We ran DFT-PBEsol on the band of the rock of CH3 bonded to C (the highest in wavenumber of 3 such; one mode per cell) at the reacting site after the step O-HfCl3* + iPrOH → O-HfCl2(OiPr)* + HCl (earlier: HfCl4 binds at O-H and loses Cl as HCl) on alpha-cristobalite SiO2 (101) surface carrying 4.9 × 10¹⁴ single silanols/cm² (1.6 nm² per periodic cell) (remark: such values missed their lab check in r2SCAN+rVV10; another conformer than in r2SCAN+rVV10; the product may have lower forms) and found that its ω_harm is 1133 1/cm.